DFT results

| Compound | Symmetry | Case | Theory | Result |
|---|---|---|---|---|
| EuPd2P2 | I4/mmm | (001) surface, ending in 2 Pd over P | DFT (r2SCAN) | electron work function 4.2 eV |
| BN0.969P0.031 | F-43m, no. 216 | substitutionally disordered alloy | hybrid DFT (HSE06) | energy of the lowest conduction band near the k-point (0.83, 0, 0) above the valence-band top 5.57 eV |
| triclinic RuP2O7 | P-1, no. 2 | (011)-oriented surface, terminated by a half layer of O over P, a half layer of O and 2 O, from the bulk band edges | hybrid DFT (HSE06) | valence band maximum below the vacuum level 9.5 eV |
| zinc-blende Si0.5Ge0.5 | - | boron-boron pair (B(Si)–B(Ge)), ordered mixed crystal | DFT (r2SCAN) | relative energy of the most stable configuration found at 4.6 Å separation (q = -2, closest pair set to zero) -0.64 eV |